DFT results

At the M05-2X level, YCd2BiO6 (space group R3, No. 146) shows a calculated energy separation between the highest filled and lowest empty states of 5.886 eV.
According to PBEsol, a B-on-C substitution in antiperovskite Y3AlC (1 in 8) has a calculated energy separation between the highest filled and lowest empty states of 0.000 eV.